crystal & symmetry & system & theory & remark & net spin magnetic moment per cell [μB] & maximum local spin moment [μB] \\
\hline
SiC & P$\bar{6}$m2 & Al substituting for Si (site 1 of 2), sublattice concentration 1/18 & rev-vdW-DF2 & doubtful & 0.245 & 0.014 \\
Mg$_{2}$Zr$_{3}$O$_{8}$ & P6$_{3}$mc & neutral missing Zr atom, 26-atom simulation cell & revTPSS & - & 2.084 & 0.573 \\